Formula, Space group, Theory, ΔE_f [eV/atom]
Hf6Sn2Ge, P-62m, r2SCAN meta-GGA, -0.52
Ac3Ni2AlO9, P-3m1, r²SCAN+U, -2.87
Pd12Cu6In, R-3, r2SCAN meta-GGA, -0.16
SrCa2Ga2Al2, R-3m, r2SCAN meta-GGA, -0.37